Calculated properties

TlGdBeF6 (P21/m) by DFT-HSE06 => theoretical band gap 6.74 eV
Li2Ni(PO4)F (Pnma) by DFT-HSE06 => theoretical band gap 5.40 eV
monoclinic AgBiGe2Se6 (C2/c, monoclinic) by DFT-HSE06 => theoretical band gap 1.11 eV
rhombohedral LiTl2Np3O12 (R-3m, rhombohedral) by DFT-HSE06 => theoretical band gap 2.60 eV
orthorhombic Sc5TiRu6 (Immm, orthorhombic) by DFT-r2SCAN => theoretical band gap 0.00 eV
orthorhombic TiCu4 (Pnma, orthorhombic) by DFT-r2SCAN => theoretical band gap 0.00 eV
tetragonal ordered Ba0.25Sr0.75Cl2 (I4/mmm, tetragonal) by r2SCAN+rVV10 => theoretical band gap 5.71 eV
tetragonal Rb2AuNpO6 (I4/mmm, tetragonal) by DFT-HSE06 => theoretical band gap 2.25 eV